First-principles data

With r2SCAN + SOC, we obtain for cubic Cs4PbCd3Cl12 (space group Im-3m) a spin splitting ΔE_VB of 0.00 meV, a linear-in-k valence-band spin-splitting parameter of 0.00 eV Å, a conduction-band spin splitting Δ_c of 0.00 meV and a spin-splitting strength α in the conduction band of 0.00 eV Å.

Calculations on CsK2Sc(PO4)2 (space group P-3m1) with r2SCAN + SOC yield a spin splitting ΔE_VB of 0.00 meV, a linear-in-k valence-band spin-splitting parameter of 0.00 eV Å, a conduction-band spin splitting Δ_c of 0.00 meV and a spin-splitting strength α in the conduction band of 0.00 eV Å.

With r2SCAN + SOC, we obtain for SrMgSF2 (space group P4mm) a spin splitting ΔE_VB of 0.00 meV and a conduction-band spin splitting Δ_c of 0.00 meV.

With r2SCAN + SOC, we obtain for monoclinic CsRbIn2Cl4 (space group P2/m) a spin splitting ΔE_VB of 0.00 meV, a linear-in-k valence-band spin-splitting parameter of 0.00 eV Å, a conduction-band spin splitting Δ_c of 0.00 meV and a spin-splitting strength α in the conduction band of 0.00 eV Å.

With r2SCAN + SOC, we obtain for CoVO4 (space group Cmcm) a spin splitting ΔE_VB of 0.00 meV, a linear-in-k valence-band spin-splitting parameter of 0.00 eV Å, a conduction-band spin splitting Δ_c of 0.00 meV and a spin-splitting strength α in the conduction band of 0.00 eV Å.

With r2SCAN + SOC, we obtain for orthorhombic CaAl4S7 (space group Pmn21) a spin splitting ΔE_VB of 0.00 meV and a conduction-band spin splitting Δ_c of 0.00 meV.

With r2SCAN + SOC, we obtain for K2PtTe2 (space group Immm) a spin splitting ΔE_VB of 0.00 meV, a linear-in-k valence-band spin-splitting parameter of 0.00 eV Å, a conduction-band spin splitting Δ_c of 0.00 meV and a spin-splitting strength α in the conduction band of 0.00 eV Å.

With r2SCAN + SOC, we obtain for trigonal La2HgI6 (space group P-31m) a spin splitting ΔE_VB of 0.00 meV, a linear-in-k valence-band spin-splitting parameter of 0.00 eV Å, a conduction-band spin splitting Δ_c of 0.00 meV and a spin-splitting strength α in the conduction band of 0.00 eV Å.

Calculations on orthorhombic NaY(SeO3)2 (space group Pna21) with r2SCAN + SOC yield a spin splitting ΔE_VB of 0.00 meV and a conduction-band spin splitting Δ_c of 20 meV.

With r2SCAN + SOC, we obtain for monoclinic K2NaZnB5O10 (space group C2/c) a spin splitting ΔE_VB of 0.00 meV, a linear-in-k valence-band spin-splitting parameter of 0.00 eV Å, a conduction-band spin splitting Δ_c of 0.00 meV and a spin-splitting strength α in the conduction band of 0.00 eV Å.

With r2SCAN + SOC, we obtain for K2ReH9 (space group P-62m) a spin splitting ΔE_VB of 0.00 meV and a conduction-band spin splitting Δ_c of 3 meV.

Calculations on orthorhombic FrCuMgSe2 (space group Cmme) with r2SCAN + SOC yield a spin splitting ΔE_VB of 0.00 meV, a linear-in-k valence-band spin-splitting parameter of 0.00 eV Å, a conduction-band spin splitting Δ_c of 0.00 meV and a spin-splitting strength α in the conduction band of 0.00 eV Å.

Calculations on monoclinic Bi2Pd(SeO3)4 (space group P21/c) with r2SCAN + SOC yield a spin splitting ΔE_VB of 0.00 meV, a linear-in-k valence-band spin-splitting parameter of 0.00 eV Å, a conduction-band spin splitting Δ_c of 0.00 meV and a spin-splitting strength α in the conduction band of 0.00 eV Å.

With r2SCAN + SOC, we obtain for AlS (space group C2/m) a spin splitting ΔE_VB of 0.00 meV, a linear-in-k valence-band spin-splitting parameter of 0.00 eV Å, a conduction-band spin splitting Δ_c of 0.00 meV and a spin-splitting strength α in the conduction band of 0.00 eV Å.

With r2SCAN + SOC, we obtain for trigonal KTlCdF6 (space group P312) a spin splitting ΔE_VB of 20 meV and a conduction-band spin splitting Δ_c of 0.00 meV.

With r2SCAN + SOC, we obtain for monoclinic BaCaSiO4 (space group P21/m) a spin splitting ΔE_VB of 0.00 meV, a linear-in-k valence-band spin-splitting parameter of 0.00 eV Å, a conduction-band spin splitting Δ_c of 0.00 meV and a spin-splitting strength α in the conduction band of 0.00 eV Å.

Calculations on trigonal TlY(SO4)2 (space group P-3m1) with r2SCAN + SOC yield a spin splitting ΔE_VB of 0.00 meV, a linear-in-k valence-band spin-splitting parameter of 0.00 eV Å, a conduction-band spin splitting Δ_c of 0.00 meV and a spin-splitting strength α in the conduction band of 0.00 eV Å.

With r2SCAN + SOC, we obtain for triclinic C20H16Br2 (space group P-1) a spin splitting ΔE_VB of 0.00 meV, a linear-in-k valence-band spin-splitting parameter of 0.00 eV Å, a conduction-band spin splitting Δ_c of 0.00 meV and a spin-splitting strength α in the conduction band of 0.00 eV Å.

Calculations on monoclinic InZrF5 (space group P21/c) with r2SCAN + SOC yield a spin splitting ΔE_VB of 0.00 meV, a linear-in-k valence-band spin-splitting parameter of 0.00 eV Å, a conduction-band spin splitting Δ_c of 0.00 meV and a spin-splitting strength α in the conduction band of 0.00 eV Å.

Calculations on CaSiO3 (space group Imma) with r2SCAN + SOC yield a spin splitting ΔE_VB of 0.00 meV, a linear-in-k valence-band spin-splitting parameter of 0.00 eV Å, a conduction-band spin splitting Δ_c of 0.00 meV and a spin-splitting strength α in the conduction band of 0.00 eV Å.

With r2SCAN + SOC, we obtain for orthorhombic C10H4ClNO2S2 (space group Pnma) a spin splitting ΔE_VB of 0.00 meV, a linear-in-k valence-band spin-splitting parameter of 0.00 eV Å, a conduction-band spin splitting Δ_c of 0.00 meV and a spin-splitting strength α in the conduction band of 0.00 eV Å.

With r2SCAN + SOC, we obtain for tetragonal zinc aluminum sulfide (space group I-4) a spin splitting ΔE_VB of 0.00 meV and a conduction-band spin splitting Δ_c of 0.00 meV.

Calculations on tetragonal KAuC2 (space group P4/mmm) with r2SCAN + SOC yield a spin splitting ΔE_VB of 0.00 meV, a linear-in-k valence-band spin-splitting parameter of 0.00 eV Å, a conduction-band spin splitting Δ_c of 0.00 meV and a spin-splitting strength α in the conduction band of 0.00 eV Å.

With r2SCAN + SOC, we obtain for trigonal Ce2(CN2)N2 (space group P-3m1) a spin splitting ΔE_VB of 0.00 meV, a linear-in-k valence-band spin-splitting parameter of 0.00 eV Å, a conduction-band spin splitting Δ_c of 0.00 meV and a spin-splitting strength α in the conduction band of 0.00 eV Å.

Calculations on CaAlSiO4F (space group C2/c) with r2SCAN + SOC yield a spin splitting ΔE_VB of 0.00 meV, a linear-in-k valence-band spin-splitting parameter of 0.00 eV Å, a conduction-band spin splitting Δ_c of 0.00 meV and a spin-splitting strength α in the conduction band of 0.00 eV Å.

With r2SCAN + SOC, we obtain for monoclinic K2PO4 (space group P21/c) a spin splitting ΔE_VB of 0.00 meV, a linear-in-k valence-band spin-splitting parameter of 0.00 eV Å, a conduction-band spin splitting Δ_c of 0.00 meV and a spin-splitting strength α in the conduction band of 0.00 eV Å.

With r2SCAN + SOC, we obtain for Ag3PS4 (space group P-43n) a spin splitting ΔE_VB of 0.00 meV and a conduction-band spin splitting Δ_c of 0.00 meV.

With r2SCAN + SOC, we obtain for orthorhombic Cs3ReO5 (space group Cmcm) a spin splitting ΔE_VB of 0.00 meV, a linear-in-k valence-band spin-splitting parameter of 0.00 eV Å, a conduction-band spin splitting Δ_c of 0.00 meV and a spin-splitting strength α in the conduction band of 0.00 eV Å.

Calculations on monoclinic Zn3SbBr3 (space group Pm) with r2SCAN + SOC yield a spin splitting ΔE_VB of 0.00 meV, a linear-in-k valence-band spin-splitting parameter of 0.36 eV Å, a conduction-band spin splitting Δ_c of 0.00 meV and a spin-splitting strength α in the conduction band of 0.24 eV Å.

With r2SCAN + SOC, we obtain for monoclinic selenium(I) chloride (space group P21/c) a spin splitting ΔE_VB of 0.00 meV, a linear-in-k valence-band spin-splitting parameter of 0.00 eV Å, a conduction-band spin splitting Δ_c of 0.00 meV and a spin-splitting strength α in the conduction band of 0.00 eV Å.

Calculations on Rb3K(CO3)2 (space group P-3m1) with r2SCAN + SOC yield a spin splitting ΔE_VB of 0.00 meV, a linear-in-k valence-band spin-splitting parameter of 0.00 eV Å, a conduction-band spin splitting Δ_c of 0.00 meV and a spin-splitting strength α in the conduction band of 0.00 eV Å.

With r2SCAN + SOC, we obtain for trigonal MgInGaF6 (space group P312) a spin splitting ΔE_VB of 0.00 meV and a conduction-band spin splitting Δ_c of 0.00 meV.